Simulation summary

Within r2SCAN+U+rVV10, Ti6Ba2O13 in C2/m is found to have a largest atomic moment of 0.46 μB, a magnetisation of 0.00 T and a lead of parallel spins over the best other order of -64 meV per magnetic atom.
Within DFT-r2SCAN, a neutral V(O) center in Ti3Ac4O12 in R-3 (μ_O at the O-rich limit) is found to have a formation energy of 6.2 eV.